DFT results

Crystal; Symmetry; System; Functional; Average volume per atom [Å3/atom]
intermetallic WCo₂; C2/m, No. 12; 6 GPa; PET-OMat-S (machine-learned potential); 11.9
barium lead rhodium germanide BaPbRhGe₂; I4mm, No. 107; -; DFT (r2SCAN); 23.8